DFT results

Cu2SnSb (space group P-6m2); TPSS; volume 19.0 Å³/atom
CoIr (space group P3m1); DFT (LDA); net moment 0.75 μB/atom
pyrochlore Y2Mo2O7, under an applied pressure of 10 GPa; hybrid DFT (HSE06); computed band gap 0.00 eV
C2H6Cl2SO (space group P2_1), under an applied pressure of 4 GPa; HSE06+D3(BJ); computed smallest direct gap 3.722 eV
SiH4 (monosilane) (space group I-43m); r²SCAN+D3(BJ); computed band gap 7.33 eV
NbAl6 (space group C2/m), +1.6% [001] uniaxial strain; r²SCAN+SOC; density of states within about 0.2 eV of the Fermi level 0.449 states/eV per atom
AlWTiHf2N5 (space group Imm2), -2% [010] uniaxial strain; PET-OMat-S (machine-learned potential); volume 10.3 Å³/atom
BaPd2Ga (space group Pmmn); AM05; density of states within about 0.2 eV of the Fermi level 0.370 states/eV per atom